Calculated properties

1. gamma-WFe2O6: r2SCAN+U mass per unit volume 6.82 g/cc, energy relative to competing phases 10 meV atom⁻¹
2. GaZnAsS (space group #160): r2SCANh electronic part of the relative permittivity (ε_el) 7.50, lowest Γ-point optical vibrational wavenumber 69 cm^-1, wavenumber of the highest vibrational mode at the Brillouin zone center with TO–LO splitting 357 cm^-1